According to r²SCAN+D3(BJ), a neutral selenium vacancy ($\mathrm{V_{Se}}$) in NbBSe (R$\bar{3}$m, no. 166) (calculated in a cell of 24 atoms) has a mean outward displacement of first-shell atoms from the defect site of 0.049 angstrom and a largest displacement magnitude among host-lattice atoms of 0.049 angstrom. According to r²SCAN, a neutral platinum vacancy ($\mathrm{V_{Pt}}$) (next to 2 Ag and 8 Pt) in AgPt$_{8}$ (I4/mmm, no. 139) (calculated in a cell of 27 atoms) has a mean outward displacement of first-shell atoms from the defect site of -0.069 angstrom and a largest displacement magnitude among host-lattice atoms of 0.120 angstrom. At the r²SCAN level, a neutral N vacancy (next to 6 Zr) in HfZr2V2N5 (R-3m) (40-atom cell) (remark: doubtful) shows a mean outward displacement of first-shell atoms from the defect site of 0.003 angstrom and a largest displacement magnitude among host-lattice atoms of 0.088 angstrom. At the r²SCAN+D3(BJ) level, a neutral selenium vacancy ($\mathrm{V_{Se}}$) (site 5 of 5) in Nb$_{2}$Se$_{9}$ (C2/c, no. 15) (calculated in a cell of 44 atoms) shows a mean outward displacement of first-shell atoms from the defect site of -0.480 angstrom and a largest displacement magnitude among host-lattice atoms of 1.571 angstrom. According to r²SCAN, a neutral nickel vacancy ($\mathrm{V_{Ni}}$) (next to 8 Ni and 2 Si) in Ni$_{11}$YSi (C2/m, no. 12) (calculated in a cell of 26 atoms) has a mean outward displacement of first-shell atoms from the defect site of -0.054 angstrom and a largest displacement magnitude among host-lattice atoms of 0.100 angstrom. According to r²SCAN, a neutral zinc vacancy ($\mathrm{V_{Zn}}$) (site 2 of 2) in Zn$_{3}$Rh$_{4}$Mg (R$\bar{3}$m, no. 166) (calculated in a cell of 32 atoms) has a mean outward displacement of first-shell atoms from the defect site of -0.045 angstrom and a largest displacement magnitude among host-lattice atoms of 0.118 angstrom. According to r²SCAN, a neutral gold vacancy ($\mathrm{V_{Au}}$) (site 2 of 2) in Au$_{2}$PtY (I$\bar{4}$m2, no. 119) (calculated in a cell of 36 atoms) has a mean outward displacement of first-shell atoms from the defect site of -0.036 angstrom and a largest displacement magnitude among host-lattice atoms of 0.142 angstrom. According to r²SCAN, neutral antisite phosphorus on the indium sublattice ($\mathrm{P_{In}}$) (site 3 of 3) in Ga$_{4}$In$_{3}$P$_{5}$As$_{2}$ (Cm, no. 8) (calculated in a cell of 42 atoms) has a mean outward displacement of first-shell atoms from the defect site of -0.051 angstrom and a largest displacement magnitude among host-lattice atoms of 0.157 angstrom. At the r²SCAN level, a neutral germanium vacancy ($\mathrm{V_{Ge}}$) (site 2 of 8) in Sn$_{7}$SiGe$_{8}$ (P1, no. 1) (calculated in a cell of 32 atoms) shows a mean outward displacement of first-shell atoms from the defect site of -0.477 angstrom and a largest displacement magnitude among host-lattice atoms of 1.405 angstrom. According to r²SCAN, a neutral cesium vacancy ($\mathrm{V_{Cs}}$) in IrCs$_{2}$ClBr$_{5}$ (I4mm, no. 107) (calculated in a cell of 36 atoms) has a mean outward displacement of first-shell atoms from the defect site of 0.017 angstrom and a largest displacement magnitude among host-lattice atoms of 0.081 angstrom. According to r²SCAN, a neutral copper vacancy ($\mathrm{V_{Cu}}$) in CuI$_{3}$ (P$\bar{1}$, no. 2) (calculated in a cell of 32 atoms) has a mean outward displacement of first-shell atoms from the defect site of -0.019 angstrom and a largest displacement magnitude among host-lattice atoms of 0.458 angstrom. At the GGA-PBEsol level, a neutral aluminum vacancy ($\mathrm{V_{Al}}$) in Al$_{2}$FeB$_{2}$ (P4/mbm, no. 127) (calculated in a cell of 40 atoms) shows a mean outward displacement of first-shell atoms from the defect site of 0.000 angstrom and a largest displacement magnitude among host-lattice atoms of 0.080 angstrom. At the GGA-PBEsol level, a neutral antimony vacancy ($\mathrm{V_{Sb}}$) (site 2 of 3) in Al$_{4}$In$_{3}$P$_{4}$Sb$_{3}$ (R3m, no. 160) (calculated in a cell of 42 atoms) shows a mean outward displacement of first-shell atoms from the defect site of -0.642 angstrom and a largest displacement magnitude among host-lattice atoms of 1.711 angstrom. According to r²SCAN, a neutral magnesium vacancy ($\mathrm{V_{Mg}}$) (next to 4 Ga and 8 Mg) in SnGaMg$_{6}$ (P4/mmm, no. 123) (calculated in a cell of 32 atoms) has a mean outward displacement of first-shell atoms from the defect site of -0.052 angstrom and a largest displacement magnitude among host-lattice atoms of 0.150 angstrom. At the r²SCAN+rVV10 level, a neutral S vacancy in MnC2N2S2 (P-1) (28-atom cell) shows a mean outward displacement of first-shell atoms from the defect site of -0.239 angstrom and a largest displacement magnitude among host-lattice atoms of 0.606 angstrom. At the GGA-PBEsol level, a neutral cobalt vacancy ($\mathrm{V_{Co}}$) (6-fold site) in Co$_{4}$Tb$_{2}$Ba$_{2}$O$_{11}$ (Pmmm, no. 47) (calculated in a cell of 38 atoms) shows a mean outward displacement of first-shell atoms from the defect site of 0.103 angstrom and a largest displacement magnitude among host-lattice atoms of 0.188 angstrom.